Simulation summary

Q: What does r²SCAN+U give for CeH₂CP₂O₆ (C2/m, no. 12) (for T = 600 K)?
A: The κ<sub>ph</sub> ∥ a is 1.9 W m-1 K-1.

Task: estimate the DFT (r2SCAN) result for La3AuO6 (P2/m) (at 300 K).
Answer: κ<sub>ph</sub> ∥ a 3.1 W m-1 K-1, lattice contribution to the b-axis thermal conductivity 3.5 W m-1 K-1 and lattice thermal conductivity κ<sub>l</sub> in the c direction 1.9 W m-1 K-1